DFT results

With DFT-PBEsol, we obtain for a Ge substitutional on As in trigonal In₃AsSb₂ (P-3m1) (1-in-4 replacement) (remark: doubtful) a density of states N(E) averaged over approximately EF ± 0.4 eV of 0.499 states/eV per atom.